Computed values

Crystal	Space group	Method	Shear modulus of elasticity [GPa]	Young's modulus E [GPa]
Be2Si2AsP3	C2	r2SCAN meta-GGA	73	175